DFT results

We ran DD-PBE0 on HSE06 geometries on a Hf_La-V_O pair in A-lanthanum(III) oxide (charge -3, spin 1, on the O site with 4 La at a mean 2.39 Å, about Cs symmetry, nucleus: La with 7 O at 2.36 to 2.79 Å, 3.69 Å from the atom with the most spin) (remark: hardly checked against measurements for such a metal; the ground state is unsure; the orbital term is left out, and may be large; the isotropic part lacks core polarization) and found that its isotropic ¹³⁹La hyperfine coupling a is 80.1 MHz and its axial ¹³⁹La hyperfine coupling b (A∥ = a + 2b) is 9.65 MHz.

When La on Hf's site next to Sc on Hf's site in monoclinic HfO2 (P21/c) (charge -1, spin 1/2, about C1 symmetry, nucleus: La with 7 O at 2.23 to 2.47 Å, part of the defect, 2.35 Å from the atom with the most spin) is calculated with HSE (remark: this charge is never the stable one; the isotropic part lacks core polarization), the isotropic ¹³⁹La hyperfine coupling a is 145 MHz and the axial ¹³⁹La hyperfine coupling b (A∥ = a + 2b) is 38.1 MHz.